Computed values

With PBEsol, we obtain for LiAc₄HgGe₂ in R-3m (under uniaxial strain of +1% in the [0001] direction) a volume of 29.6 Å³/atom.

With MACE-MPA-0 (machine-learned potential), we obtain for Li₂TaOsO₆ in R3 a volume of 10.7 Å³/atom.

With PET-OMat-S (machine-learned potential), we obtain for In₂AlSb₃ in I-4m2 a volume of 34.3 Å³/atom.

Calculations on Heusler Co₂MnGa in Fm-3m (under uniaxial strain of -1.5% in the [110] direction) with MACE-MPA-0 (machine-learned potential) yield a volume of 11.8 Å³/atom.